Simulation summary

compound & system & method & remark & Fermi level position above the ZnO VBM where the stable charge state changes between +4 and +3 [eV] \\
\hline
an O vacancy with added 2 H near the interface of amorphous Al2O3 on ZnO(11-20) & 0.5 Å into the ZnO from interface 1 & TASK & one site in one model; a metastable level in HSE06; the passivant doesn't stay bonded at the defect; a nearby site is lower; a lower state of another sort isn't counted; the same calculation in HSE06 missed its lab check & 0.97 \\